Calculated properties

## the reaction Hf(MeCp)* + H* → Hf* + MeCpH* on Si-terminated HfSi(210) (axes b < c < a), MeCpH: 1-methylcyclopentadiene
rev-vdW-DF2 results
remark: this method missed its lab check; only an estimate, as no saddle converged
E$_{TS}$ − E$_{IS}$, with the reactants adsorbed separately as the initial state: 2.82 eV

## reaction Ru(MeCp)2* + O* → Ru(MeCp)* + cyclo[C(CH3)(O)CHCHCHCH]* on Ru(0001) precovered with 7.5 O per nm², surface cell area 1.59 nm²
rev-vdW-DF2 results
remark: this method missed its lab check on clean surfaces' barriers; only an estimate, as no saddle converged
E$_{TS}$ − E$_{IS}$, with the reactants adsorbed separately as the initial state: 2.31 eV